When amorphous Mo76Co24 is calculated with DFT-r2SCAN (remark: a learned potential made the glass), the ρ is 9.855 g/cm3, the mean number of nearest neighbours is 12.816, the average bond length d_avg is 2.788 angstrom and the formation energy per atom is 0.293 eV per atom. We ran r2SCAN+rVV10 on amorphous Ge22Sb9Te45Se24 (remark: a learned potential made the glass) and found that its ρ is 5.20 g/cm3. We ran r2SCAN+rVV10 on amorphous SiO2-doped Ta2O5 (18.2 mol% SiO2) (remark: a learned potential made the glass) and found that its ρ is 6.895 g/cm3, its Young's modulus is 90.009 GPa, its mean cation coordination number is 5.408, its average bond length d_avg is 1.924 angstrom and its formation energy per atom is -3.010 eV per atom. When amorphous HfO2-Al2O3-ZrO2-SiO2 (19.4 mol% ZrO2, 14.3 mol% Al2O3 and 13.7 mol% SiO2, balance HfO2) is calculated with r2SCAN+rVV10 (remark: a learned potential made the glass), the ρ is 6.71 g/cm3. We ran DFT-r2SCAN on amorphous Fe60B28Ni12 (remark: a learned potential made the glass) and found that its ρ is 7.339 g/cm3, its mean number of nearest neighbours is 11.925, its average bond length d_avg is 2.407 angstrom and its formation energy per atom is -0.027 eV per atom. When amorphous Sb47Te53 is calculated with r2SCAN+rVV10 (remark: a learned potential made the glass), the ρ is 5.901 g/cm3, the Young's modulus is 20.396 GPa, the mean number of nearest neighbours is 2.667, the average bond length d_avg is 2.889 angstrom and the formation energy per atom is 0.021 eV per atom. When amorphous Al0.49Si0.28B0.23OxNy (N/(N+O) = 0.25) is calculated with r2SCAN+rVV10 (remark: a learned potential made the glass), the ρ is 2.694 g/cm3, the Young's modulus is 123.408 GPa, the mean cation coordination number is 3.935, the average bond length d_avg is 1.706 angstrom and the formation energy per atom is -2.455 eV per atom. We ran DFT-r2SCAN on Co0.8P0.2 glass (remark: a learned potential made the glass) and found that its ρ is 8.12 g/cm3. When amorphous Ge11Si5Te68Se16 is calculated with r2SCAN+rVV10 (remark: a learned potential made the glass), the ρ is 5.17 g/cm3. We ran r2SCAN+rVV10 on amorphous Ge33Ti27Si24Ta16 oxide (remark: a learned potential made the glass) and found that its ρ is 3.89 g/cm3. We ran DFT-r2SCAN on Ti0.75Al0.25 glass (remark: a learned potential made the glass; some cells are partly ordered) and found that its ρ is 4.19 g/cm3. When amorphous S85Ge15 is calculated with r2SCAN+rVV10 (remark: a learned potential made the glass), the ρ is 2.32 g/cm3. We ran r2SCAN+rVV10 on amorphous Te41As37Sb22 (remark: a learned potential made the glass) and found that its ρ is 5.56 g/cm3. When amorphous Fe82B13Nb5 is calculated with DFT-r2SCAN (remark: a learned potential made the glass; some cells are partly ordered), the ρ is 7.54 g/cm3. We ran r2SCAN+rVV10 on amorphous S35Ge30Te28As7 (remark: a learned potential made the glass) and found that its ρ is 4.10 g/cm3. We ran r2SCAN+rVV10 on amorphous Nb2O5/SiO2-doped TiO2 (14.3 mol% Nb2O5 and 9.1 mol% SiO2) (remark: a learned potential made the glass) and found that its ρ is 3.97 g/cm3. We ran r2SCAN+rVV10 on amorphous Ta2O5-Al2O3-HfO2 (27.6 mol% HfO2 and 21.6 mol% Al2O3, balance Ta2O5) (remark: a learned potential made the glass) and found that its ρ is 7.023 g/cm3, its Young's modulus is 111.535 GPa, its mean cation coordination number is 5.495, its average bond length d_avg is 1.962 angstrom and its formation energy per atom is -3.166 eV per atom. We ran DFT-r2SCAN on Mo50Nb32Ni18 glass (remark: a learned potential made the glass; some cells are partly ordered) and found that its ρ is 9.28 g/cm3. When amorphous Co64Fe26B10 is calculated with DFT-r2SCAN (remark: a learned potential made the glass; some cells are partly ordered), the ρ is 8.28 g/cm3. When amorphous Si48Y27Mg25 oxide is calculated with a learned potential, the ρ is 3.387 g/cm3, the atomic number density ρ_0 is 76.832 atoms/nm³ and the mean cation coordination number is 4.944. We ran DFT-r2SCAN on Mo75Au20W5 glass (remark: a learned potential made the glass) and found that its ρ is 12.122 g/cm3, its mean number of nearest neighbours is 12.424, its average bond length d_avg is 2.872 angstrom and its formation energy per atom is 0.333 eV per atom. We ran a learned potential on amorphous Al52Sc27Mg21 oxide and found that its ρ is 3.197 g/cm3, its atomic number density ρ_0 is 86.060 atoms/nm³ and its mean cation coordination number is 4.909. When amorphous In2O3-Ga2O3-SnO2-GeO2 (26 mol% SnO2, 15.4 mol% Ga2O3 and 11.4 mol% GeO2, balance In2O3) is calculated with r2SCAN+rVV10 (remark: a learned potential made the glass), the ρ is 6.367 g/cm3, the Young's modulus is 107.344 GPa, the mean cation coordination number is 5.428, the average bond length d_avg is 2.077 angstrom and the formation energy per atom is -1.815 eV per atom. When amorphous Al0.71Si0.29OxNy (N/(N+O) = 0.18) is calculated with r2SCAN+rVV10 (remark: a learned potential made the glass), the ρ is 2.967 g/cm3, the Young's modulus is 145.633 GPa, the mean cation coordination number is 4.376, the average bond length d_avg is 1.790 angstrom and the formation energy per atom is -2.738 eV per atom.